reaction TiCpCl* → TiCl* + (Cp)* on N/Ti-terminated TiN(100) / RPBE//rev-vdW-DF2 / activation barrier from the adsorbed reactant: 2.18 eV
Ni2SnP (space group Pnma, #62), r²SCAN geometry, b < c < a setting / r²SCAN / mean Fermi velocity: 6.40 ×10⁵ m/s
a-Al2O3 (7.2 OH/nm²), surface O atom (bonded to 2 Al, and to Ti of the adsorbate; accepting an H bond from O; 2.4 Å below the adsorbate-free surface's top heavy atom) beside intact adsorbed TiCl4, at a coverage of 0.90/nm² / r²SCAN+rVV10 (remark: one small patch, and a learned potential made the glass; the surface is metastable, as it has a lower form) / bond length O-Al: 1.78 Å / bond length O-Ti (to the adsorbate): 2.45 Å / hydrogen-bond length from H to its acceptor (accepted from O): 1.53 Å
Sc(C2H4)I2 on the mixed aluminum/scandium-terminated Al3Sc (111) surface / rev-vdW-DF2 / Sc-C bond length within the adsorbate: 2.36 Å / longest C-H bond length within the adsorbate: 1.12 Å / C-C bond length within the adsorbate: 1.53 Å / longest Sc-I bond length within the adsorbate: 2.87 Å